According to HSEsol, triclinic Al<sub>4</sub>In<sub>4</sub>Cu<sub>8</sub>OS<sub>15</sub> in P1, triclinic (no spin) has a computed electronic band gap of 1.96 eV.